Simulation summary

a Ta vacancy in a stack of amorphous Al2O3 between TaN(001) electrodes with 4.8 more O per nm², in the electrode's outer plane at interface 1, at a site bonded to 5 N + 1 O, 8.0×10¹³ per cm²; r2SCAN (remark: one site in one model; not checked against measurements); formation energy at the electrode's Fermi level (against bcc Ta) 1.05 eV
Al(N(CH3)2)(Me-amd) adsorbed on Al-terminated RuAl(100), Me-amd: N,N'-dimethylacetamidinate; rev-vdW-DF2; shortest bond from adsorbate Al to surface Al 2.62 Å; d(Al_ads–Ru_surf), shortest 2.71 Å; d(N_ads–Al_surf), shortest 1.97 Å; d(C_ads–Al_surf), shortest 2.14 Å; maximum Al–N bond distance in the adsorbate 1.94 Å; maximum C–N bond distance in the adsorbate 1.55 Å
Mo (#229), Mo-vacancy-assisted migration of Mo-site Zr, path: the lowest for long-range travel; PBEsol (remark: this method missed its lab check); activation volume for migration (positive when the barrier increases with pressure) -0.1 Å3; minimum ∂Em/∂ε_biax over orientations, (110) plane, tensile strain positive -42 meV/%; biaxial strain sensitivity of the activation energy for migration, (110) plane, tension positive, signed maximum over orientations 58 meV/%; lowest (signed) strain coefficient of the migration energy among orientations, under uniaxial tension along [100] -4 meV/%; max. dE_m/dε over orientations (uniaxial stress ∥ [100], tensile ε > 0) 9 meV/%
CH3CH(CH3)CH(CH3)CH3 on CsCl-type RuSi(110) terminated by both Ru and Si; optB88-vdW//rev-vdW-DF2 (remark: the same calculation in rev-vdW-DF2 missed its lab check); adsorption energy E_ads (negative = bound) -0.70 eV; formation energy ΔEf with respect to gaseous CH4 and H2 2.47 eV
gaseous FeOBr2, name: dibromooxoiron; r2SCAN-D4//ωB97X-D3(BJ) (remark: not checked against measurements); ionisation energy (vertical) 9.83 eV; adiabatic ionization potential with rearrangement of the cation 9.92 eV; vertical first electron affinity 3.25 eV; adiabatic EA 3.58 eV; vertical electron detachment energy of the anion 4.08 eV
hydroxylated ZrO2(-111) in the monoclinic phase, with 4.5 bridging OH/nm², reaction [C4H8O]H* + Hf(NMe2)4 → [C4H8O]Hf(NMe2)3* + HNMe2 (Hf(NMe2)4 = tetrakis(dimethylamido)hafnium) at a full inhibitor layer of butanal (bound by butanal + H* → C4H9O*; 3.0 per nm²), less one molecule per cell,, slab cell with a surface area of 1.33 nm²; r2SCAN+rVV10 (remark: not checked against measurements; an unconfirmed saddle); ΔE‡ relative to the separated reactants -0.90 eV; energy barrier with respect to the adsorbed state 1.18 eV
non-crystalline silicon oxycarbide containing 9 atom % C but no H (simulation cell Si42C10O64), reaction Si-C + HF → Si-F + H-C of one molecule with one Si-C bond, for a single site chosen for its low-energy transition state, bond length 2.05 Å, the Si under attack bound to 2 O and 2 C and the departing C to 4 Si, Si–C–Si angles to the bond 100°, 101° and 113°; r2SCAN+rVV10 (remark: not checked against measurements; the glass is a bond-switching model); energy of the pre-reaction complex relative to the gas-phase molecule and the bare glass -0.42 eV
LaPd5 (P6/mmm), r2SCAN structure; r2SCAN; specific Sharvin conductance, (0001) plane 0.736 ×10¹⁵ S/m²; specific Sharvin conductance, (10-10) plane 0.492 ×10¹⁵ S/m²; specific Sharvin conductance, (11-20) plane 0.504 ×10¹⁵ S/m²; specific Sharvin conductance, (10-11) plane 0.700 ×10¹⁵ S/m²
Be3Ta (#166), crystal structure from r2SCAN; LAK; specific Sharvin conductance, (0001) plane 0.378 ×10¹⁵ S/m²; specific Sharvin conductance, (10-10) plane 0.427 ×10¹⁵ S/m²; specific Sharvin conductance, (11-20) plane 0.420 ×10¹⁵ S/m²; specific Sharvin conductance, (10-11) plane 0.425 ×10¹⁵ S/m²
gaseous TaClBr4⁻, doublet, anion of: tetrabromochlorotantalum; ωB97X-D3(BJ); r(Ta-Cl) 2.309 Å; shortest distance from the central tantalum atom to a ligand bromine atom 2.476 Å; center-to-ligand d_max(Ta–Br) 2.547 Å; min ∠Br-Ta-Br 90 °; θ_max(Br–Ta–Br) 179 °; smallest Br–Ta–Cl valence angle 91 °
pristine Co(0001), ordered monolayer of the sulfonic acid C8H18O3S (R-SO3H → RSO3* + ½ H2, R = octyl); rev-vdW-DF2 (remark: not checked against measurements; a small difference, which magnifies errors); reaction energy ΔEr per molecule inserted into the monolayer (from 3.17 to 3.81 molecules/nm², negative if downhill) -1.7 eV; reaction energy ΔEr per molecule inserted into the monolayer (from 3.81 to 4.76 molecules/nm², negative if downhill) -2.1 eV
amorphous InGaZnO4 of low density (5.24 g/cm³), In atom (bonded to 5 O; 3.94 Å from the defect) at interstitial H (charge +1; as a hydroxyl; nearest metals Ga at 2.4 Å, Zn at 2.4 Å, In at 3.1 Å, Ga at 3.3 Å and Ga at 3.3 Å); r2SCAN (remark: such values missed their lab check, which had only other elements; a learned potential made the glass); ¹¹⁵In NMR quadrupolar coupling parameter C_Q 365 MHz; EFG tensor asymmetry 0.44
gas-phase dissociative electron attachment e⁻ + IrCp(N2) → Ir(N2)⁻ + Cp; PBE0-D3(BJ)//ωB97X-D3(BJ) (remark: not checked against measurements; a ground state's spin is unsure); thermochemical threshold at 0 K 2.39 eV
quartz (SiO2) (#154), C-for-O substitution complexed with a C-for-Si substitution, defect charge of 0; r2SCAN (remark: such values missed their lab check); ΔEB(O 1s) w.r.t. perfect bulk (initial-state approx., 1 atom, 3.3 Å from defect center) 0.22 eV; ΔEB(O 1s) w.r.t. perfect bulk (initial-state approx., 1 atom, 3.7 Å from defect center) -0.11 eV; ΔEB(O 1s) w.r.t. perfect bulk (initial-state approx., 1 atom, 4.1 Å from defect center) 0.26 eV; initial-state O 1s BE shift vs. pristine bulk (one atom at 4.2 Å from the defect center, lower-valued of 2 distinct environments there) -0.14 eV; O 1s BE shift vs. defect-free bulk in the initial-state approximation (single atom 4.2 Å from the defect centre, higher-valued of 2 environments at this distance) 0.24 eV
second intermediate in the aqueous cleavage of the Si-Si bond of SiH2(SiH3)-SiH3 (a cluster model of silicon) by HO2⁻ (keeping its O-O bond), 3 further explicit waters, etchant at 1 mol/L, associative path; at this point: with the bond broken and a new group on the center; B3LYP-D4/C-PCM; distance between the central Si and the leaving Si 4.521 Å; Si–O bond distance (new bond) 1.700 Å; angle between the newly bound group and the leaving group at the reaction center 52 °
interstitial O2 molecule in a-InGaZnO of composition In:Ga:Zn = 4:1:1, next to a cavity, relaxed structure at charge 0: triplet O2 bound to In through one O at 2.49 Å, second O not metal-bound, EF at CBM, vs. O2(g); HSE06 (remark: a learned potential made the glass; not checked against measurements, and a related check on crystals missed; without dispersion; one site in one model); defect formation energy, q = 0 1.50 eV; defect formation energy, q = -2 0.28 eV
oxygen interstitial defect in amorphous In-Ga-Zn oxide of metal composition In:Ga:Zn = 2:1:3, at a site where it rests at charge 0 as a peroxide ion, with O bonded to Ga at 1.91 Å, In at 2.38 Å, and O bonded to Zn at 2.01 Å, Zn at 2.02 Å, Zn at 2.15 Å; HSE06 (remark: a learned potential made the glass; not checked against measurements, and a related check on crystals missed; the RPA puts such levels lower in energy; one site in one model; includes a lasting rearrangement of the glass); transition level ε(2-/0) measured down from the CBM 0.77 eV
amorphous indium gallium zinc oxide with an atomic ratio of In:Ga:Zn = 1:3:6, O atom (neighbours Ga at 1.82 Å (which has 4 O), Ga at 1.84 Å (4 O), Zn at 2.12 Å (4 O); 2.24 Å from the defect) at an O vacancy (charge +2; the missing O was bonded to 1 Ga and 3 Zn; nearest metals Zn at 1.9 Å, Zn at 2.4 Å, Ga at 2.8 Å, Zn at 3.0 Å and Zn at 3.1 Å); HSE06 on r2SCAN geometries (remark: such values missed their lab check; a learned potential made the glass); ¹⁷O quadrupole coupling constant (C_Q) 5.63 MHz; EFG tensor asymmetry 0.20
initially bare monoclinic HfO2(-111), after adsorbing 3.1 HCl per nm², 1.31 nm² cell; r2SCAN+rVV10 (remark: a rebuilt layer, which a real surface needn't reach; from a provisional projection); average Hf-O back-bond ICOHP before surface modification (bonds that stay intact, surface Hf that receives 1 added Cl) -4.81 eV; post-modification mean ICOHP of surviving back bonds to O at surface Hf bonded to 1 added Cl -4.54 eV
amorphous In-Ga-Zn oxide (In:Ga:Zn = 3:1:1), In atom (bonded to 6 O; 3.99 Å from the defect) at an O vacancy holding one H (charge +1; as H on metal; the missing O was bonded to 3 In; nearest metals In at 2.1 Å, In at 2.1 Å, In at 2.1 Å, Ga at 3.5 Å and In at 3.8 Å); LAK on r2SCAN geometries (remark: such values missed their lab check, which had only other elements; a learned potential made the glass); ¹¹⁵In NMR quadrupolar coupling parameter C_Q -206 MHz
TiAl2 (#65), 0.2 at.% Ti excess, a < b; r2SCAN + transition-state theory with r2SCAN vibrations (remark: this method missed its lab check on diffusion in compounds; uses lower magnetic states in which it wasn't relaxed; a lower path may exist); activation energy for net-transport (non-tracer) diffusion of Ti along the c axis at 300 °C 2.65 eV; log₁₀(Dc / cm² s⁻¹) for net Ti transport at 100 °C (non-tracer) -39.9; log₁₀(Dc / cm² s⁻¹) for net Ti transport at 300 °C (non-tracer) -27.4; log₁₀(Dc / cm² s⁻¹) for net Ti transport at 400 °C (non-tracer) -24.0; frequency factor D0 for net transport of titanium along c, as distinct from tracer diffusion 8e-05 cm²/s; activation volume for net-transport (non-tracer) diffusion of Ti along the c axis 0.87 atomic volumes
added Rh atom in a-HfSiO4, net charge 0, mean of the cells; r2SCAN+rVV10 on r2SCAN geometries (remark: not checked against measurements; a learned potential made the glass; a lower path may be missing); diffusion barrier for 10 Å of travel starting at the global-minimum site 1.39 eV
N on O's site in amorphous In-Ga oxide (In:Ga = 3:1), at an O site originally bonded to Ga at 1.91 Å, In at 2.20 Å, In at 2.21 Å, In at 2.33 Å, Fermi level at the conduction band minimum, against ½N2 and ½O2; DD-PBE0 (remark: a learned potential made the glass; not checked against measurements, and a related check on crystals missed; a single hole may be bound too weakly; one site in one model); defect formation energy, q = 0 5.00 eV
180° polarization domain wall on (31-40) in wurtzite-structure AlN, stepped IDB* (a kink each 3½ cells), propagating through movement of those kinks, under -2% c-plane biaxial strain; HSE06 on r2SCAN+rVV10 geometries (remark: not checked against measurements; small changes of the gap are unreliable); calculated band gap (of a single domain, on the supercell's k-mesh) 6.02 eV; calculated band gap (with the walls, on the supercell's k-mesh) 5.92 eV; ΔE_VBM relative to a single domain 0.08 eV; change in conduction band minimum from the single-domain value -0.02 eV